First-principles data

Within HSE06 on r²SCAN geometries, an O atom (bonded to 1 In and 2 Ga; 3.07 Å from the defect) at interstitial H (charge +1; as a hydroxyl; nearest metals Ga at 2.4 Å, In at 2.7 Å, Ga at 3.3 Å, Zn at 3.5 Å and Ga at 3.7 Å) in amorphous InGaZnO4 of low density (4.75 g/cm³) (remark: such values missed their lab check; a learned potential made the glass) is found to have a ¹⁷O C_Q of 5.32 MHz.